Computed values

- ordered Rb1.5K0.5Po [No. 115]: DFT-r2SCAN formation energy -1.09 eV/atom
- MgCuO2 [No. 67], uniaxial [010] strain of +1.5%: DFT-HSE06 lowest optical phonon at the zone centre (negative if imaginary) -239.8 cm⁻¹